Calculated properties

Q: What does GW (G₀W₀@r2SCAN) give for MgCd2Hg2Te5 (Imm2, no. 44) (+4.5% biaxial strain in the (001) plane)?
A: The calculated band gap is 0.72 eV.

Q: What does rMS-RPBEl give for Mg5Cd (Amm2)?
A: The volume is 22.7 Å³ per atom.

Task: estimate the PET-OMAD-S (machine-learned potential) result for BeHgGe2As4 (P1, no. 1).
Answer: shear modulus (Hill average) 32.99 GPa, Young's modulus (Hill average) 84.37 GPa, highest zone-centre vibration of the computed cell 550.9 cm⁻¹, energy relative to the I-42m order 11.53 meV/atom, Poisson's ratio (Hill average) 0.279 and longitudinal speed of sound in a polycrystal 4.188 km/s

Task: estimate the DFT (PBEsol) result for B2Sb3N4P (I-4m2, no. 119).
Answer: formation energy 0.38 eV per atom

Q: What does PET-OMAD-S (machine-learned potential) give for RuGe (C2/m, no. 12) (-2% uniaxial strain along [001])?
A: The volume is 14.9 Å³ per atom.

Task: estimate the SevenNet-l3i5 (machine-learned potential) result for HgCdSSe (Cm, no. 8).
Answer: bulk modulus 48 GPa

Task: estimate the PET-OMat-S (machine-learned potential) result for Pt5CoAl4 (P4/mmm, no. 123).
Answer: shear modulus (Hill average) 52.61 GPa, Young's modulus (Hill average) 144.3 GPa, elastic constant C11 251.3 GPa, elastic constant C12 134.4 GPa, elastic constant C13 171.7 GPa and elastic constant C33 222.2 GPa

Task: estimate the DFT (PBEsol) result for ordered SrSn0.75Si0.25 (Pmm2, no. 25) (-1.5% uniaxial strain along [001]).
Answer: volume 31.7 Å³ per atom

Q: What does DFT (r2SCAN) give for TlGeTe3 (P21/m, no. 11) (at 0.5 GPa)?
A: The calculated band gap is 0.00 eV.

Q: What does TM give for C4N5S3 (P-1, no. 2) (at 4 GPa)?
A: The density of states within about 0.4 eV of the Fermi level is 0.150 states/eV per atom.

Q: What does DFT (r2SCAN) give for NiGe (P213, no. 198) (+2% uniaxial strain along [111], other dimensions held)?
A: The energy relative to the unstrained cell is 3.235 meV/atom and the uniaxial stress, positive in tension is 3.942 GPa.

Task: estimate the DFT (PBEsol) result for FeRhPd2 (P4/mmm, no. 123) (spins 120° spiral).
Answer: net magnetic moment 0.00 μB per atom